Simulation summary

[r2SCAN+rVV10, averaged at 300 K] Ga₂GeS₄ [P2]: ⟨m_h*⟩ = 0.57 mₑ
[r2SCAN+rVV10] W₂CrNiB₃ [Cmcm]: volume per atom = 9.7 Å3/atom
[r2SCAN] Mg₂AuAl₃ [Cmcm]: planar-surface α_s = 21 %, plasmonic quality factor −ε_1/ε_2 at 300 nm = 1.88, optical reflectance for 300 nm light = 76 %, visible light transmittance of a film 10 nm thick = 15 %, reflectance difference between polarizations at 300 nm = 4 points, second-highest principal plasma energy divided by the highest = 0.95
[isotropic Eliashberg theory in PBEsol] LiGa₃ [Pm3̄m]: isotropic Migdal–Eliashberg critical temperature = 3.4 K